Calculated properties

We ran DFT-PBEsol on Sn4SSeTe2 (R3m) (+3.6% biaxial strain in the (11-20) plane) (remark: doubtful: the cells may differ in a second way, such as a distortion that only some of them made, so their differences needn't come from the stated change) and found that its lowest Γ-point phonon frequency excluding acoustic modes (imaginary reported as negative) is 40.19 cm⁻¹.

When trigonal MoN2V (P312) is calculated with DFT-PBEsol, the near-Fermi-level density of states (DOS, window half-width ≈ 0.4 eV) is 0.458 states/eV per atom, the modulus of rigidity (Hill average) is 230.6 GPa, the Hill-averaged Young's modulus is 571.5 GPa, the C11 is 578.9 GPa, the C12 is 239.3 GPa and the C13 is 208.8 GPa.

When rhombohedral Mg3Zr2 (R-3m) (+1% (0001) biaxial strain) is calculated with EAM (force field), the cell volume per atom is 23 A^3/atom.

When monoclinic Ba3Cd2Sb4 (C2/m) is calculated with DFT (r2SCAN), the mean interatomic distance between cadmium and its 4 nearest neighbouring atoms is 2.954 Å.